BiCuO4 [Cmmm], -1% biaxial strain in the (001) plane by PBEsol+DMFT => largest lasting moment of a d shell in the paramagnet 0.338 μB, largest instantaneous moment of a d shell 0.987 μB, mass enhancement of the quasiparticles 1.530
AgMnO2 [C2/m, monoclinic] by PBEsol+DMFT (remark: not the ground state) => largest lasting moment of a d shell in the paramagnet 3.897 μB, largest instantaneous moment of a d shell 3.975 μB
Fe4PdTi [F-43m, cubic], at the lattice parameters of ZrFe4Pd by PBEsol+DMFT => largest lasting moment of a d shell in the paramagnet 1.718 μB, largest instantaneous moment of a d shell 2.355 μB, mass enhancement of the quasiparticles 3.957
CuNi7 [Fm-3m, cubic], at the lattice parameters of Ni7Ag by PBEsol+DMFT => largest lasting moment of a d shell in the paramagnet 0.381 μB, largest instantaneous moment of a d shell 1.039 μB, mass enhancement of the quasiparticles 2.578
Ta4TiW [P4/mmm, tetragonal] by PBEsol+DMFT => largest lasting moment of a d shell in the paramagnet 0.321 μB, largest instantaneous moment of a d shell 1.640 μB, mass enhancement of the quasiparticles 1.075
InTi [P4/mmm, tetragonal] by PBEsol+DMFT => largest lasting moment of a d shell in the paramagnet 0.358 μB, largest instantaneous moment of a d shell 1.683 μB, mass enhancement of the quasiparticles 1.391
Li2Se3Ti [Imm2, orthorhombic] by PBEsol+DMFT => largest lasting moment of a d shell in the paramagnet 0.034 μB, largest instantaneous moment of a d shell 1.476 μB
Heusler Fe2MnSi, under biaxial strain of -1.6% in the (110) plane by PBEsol+DMFT => largest lasting moment of a d shell in the paramagnet 2.609 μB, largest instantaneous moment of a d shell 2.967 μB
ordered W0.5Mo0.5SiC2 [P3m1, trigonal], uniaxially strained by -1% along [0001] by PBEsol+DMFT => largest lasting moment of a d shell in the paramagnet 0.161 μB, largest instantaneous moment of a d shell 1.728 μB, mass enhancement of the quasiparticles 1.080
C4CrSi2W [P3m1, trigonal] by PBEsol+DMFT => largest lasting moment of a d shell in the paramagnet 1.192 μB, largest instantaneous moment of a d shell 2.224 μB, mass enhancement of the quasiparticles 1.982
Heusler Co2GaHf by PBEsol+DMFT => largest lasting moment of a d shell in the paramagnet 0.397 μB, largest instantaneous moment of a d shell 1.434 μB, mass enhancement of the quasiparticles 1.792
Al2V [Cmmm, orthorhombic] by PBEsol+DMFT => largest lasting moment of a d shell in the paramagnet 0.455 μB, largest instantaneous moment of a d shell 1.938 μB, mass enhancement of the quasiparticles 1.419